Pb2Sn4Se5Te (P3m1) / DFT-r2SCAN / heat of formation: -0.47 eV per atom
Pb5Sn2Se7 (Immm), 43% unlike-species pairs, Immm ordering / PET-OMAD-S (machine-learned potential) / heat of formation: -0.50 eV per atom
Cs2Rh2NiS4 (Cm) / DFT-PBEsol / heat of formation: -0.75 eV per atom
Pb2GeO4 (P21/c) / DFT-r2SCAN / heat of formation: -1.54 eV per atom
La2NiSb (Pnma) / PET-OMat-S (machine-learned potential) / heat of formation: -0.82 eV per atom
InSbTe2 (P4/mmm) / RPA@r2SCAN / heat of formation: -0.16 eV per atom
TiVSi (P4/nmm) / DFT-PBEsol / heat of formation: -0.73 eV per atom
PbMg4S3Se2 (I4mm) / DFT-HSE06 (remark: doubtful: it includes the strain energy of another functional's geometry) / heat of formation: -1.24 eV per atom
LuSeCl (Pmmn) / DFT (LDA) / heat of formation: -2.08 eV per atom
Ti4InN2S (P-6m2) / WC (remark: doubtful: it includes the strain energy of another functional's geometry) / heat of formation: -1.63 eV per atom
W5Te8 (C2/m) / LAK (remark: doubtful: it includes the strain energy of another functional's geometry) / heat of formation: 0.24 eV per atom
Ca2LaLuCu2Se6 (Pm) / DFT-r2SCAN / heat of formation: -1.71 eV per atom
Nb7Cr (I4/mmm) / PET-OMat-S (machine-learned potential) / heat of formation: 0.07 eV per atom
PtNiSi (P4/nmm) / DFT-HSE06 (remark: doubtful: it includes the strain energy of another functional's geometry) / heat of formation: -0.78 eV per atom
Ag2CeN2 (P-3m1) / PET-OMat-S (machine-learned potential) / heat of formation: -0.27 eV per atom
Sn2ZnO2Cl2 (C2/m) / DFT (LDA) (remark: doubtful: it includes the strain energy of another functional's geometry) / heat of formation: -1.45 eV per atom